First-principles data

| compound | space group | system | method | remark | result |
|---|---|---|---|---|---|
| β-copper(I) gallium oxide | - | (100) biaxial strain, ε = -1.5% | GGA-PBEsol | - | longest distance from O to its first shell of neighbours 1.942 Å; strain normal to the (100) plane 1.953 % |
| ZnMn<sub>2</sub>O<sub>4</sub> (zinc manganese oxide) | No. 74 | (001) biaxial strain, ε = -1% | GGA-PBE | - | longest distance from O to its first shell of neighbours 2.219 Å |
| KScHf2O6 | Amm2 | at 5 GPa | r2SCAN meta-GGA | - | longest distance from O to its first shell of neighbours 2.218 Å; change in volume -3.060 % |
| SiO<sub>2</sub> (silicon dioxide) | No. 74 | - | GGA-PBE | - | longest distance from O to its first shell of neighbours 1.626 Å |
| MgZn3O4 | Amm2 | +0.75% uniaxial strain along [001] | GGA-PBE | - | longest distance from O to its first shell of neighbours 2.050 Å; mean transverse strain -0.210 % |
| Ti<sub>2</sub>S<sub>3</sub>O | No. 38 | uniaxial strain ∥ [010]: -0.8% | GGA-PBEsol | - | longest distance from O to its first shell of neighbours 2.040 Å; mean transverse strain 0.132 % |
| karrooite (magnesium dititanate) | No. 63 | under an applied pressure of 9 GPa | GGA-PBEsol | - | longest distance from O to its first shell of neighbours 2.151 Å; change in volume -4.691 % |
| NbOS | No. 65 | under an applied pressure of 9 GPa | GGA-PBE | - | longest distance from O to its first shell of neighbours 2.062 Å; change in volume -4.979 % |
| GeSiO4 | Cmmm | +2% uniaxial strain along [001] | GGA-PBEsol | - | longest distance from O to its first shell of neighbours 1.915 Å; mean transverse strain -0.633 % |
| V<sub>2</sub>TaNbO<sub>8</sub> | No. 21 | (001) biaxial strain, ε = -1.5% | GGA-PBE | - | longest distance from O to its first shell of neighbours 2.064 Å; strain normal to the (001) plane 1.626 % |
| InCu<sub>7</sub>O<sub>4</sub> | No. 12 | (001) biaxial strain, ε = +1.2% | GGA-PBE | - | longest distance from O to its first shell of neighbours 1.891 Å |
| goethite (HFeO<sub>2</sub>) | - | (001) biaxial strain, ε = +0.75% | GGA-PBE | not the ground state | longest distance from O to its first shell of neighbours 2.004 Å; strain normal to the (001) plane -0.449 % |
| TaNbO<sub>5</sub> | No. 10 | (100) biaxial strain, ε = +0.5% | r2SCAN meta-GGA | - | longest distance from O to its first shell of neighbours 2.087 Å; strain normal to the (100) plane -0.356 % |
| Hg<sub>2</sub>TeO<sub>3</sub> (mercurous tellurite) | No. 28 | under an applied pressure of 1.5 GPa | r²SCAN+D3(BJ) | - | longest distance from O to its first shell of neighbours 2.206 Å; change in volume -6.750 % |
| WRu<sub>3</sub>O<sub>8</sub> | No. 10 | (001) biaxial strain, ε = +1.5% | r2SCAN meta-GGA | - | longest distance from O to its first shell of neighbours 2.080 Å; strain normal to the (001) plane -2.226 % |
| ordered Mg<sub>0.375</sub>Zn<sub>0.625</sub>O | No. 8 | uniaxial strain ∥ [100]: -0.5% | GGA-PBEsol | - | longest distance from O to its first shell of neighbours 1.995 Å; mean transverse strain 0.164 % |